HISS predicts that a Si vacancy with added 2 H near the interface of pseudomorphic Si0.5Ge0.5 on Si(001) (3.4 Å on the silicon side of interface no. 1) (remark: one site in one model; shallow levels aren't counted) has an equilibrium charge state with EF = E_VBM of Si₀.₅Ge₀.₅ of 0.00 e and a most stable defect charge when the Fermi energy is at the bottom of the Si₀.₅Ge₀.₅ conduction band of -1 e.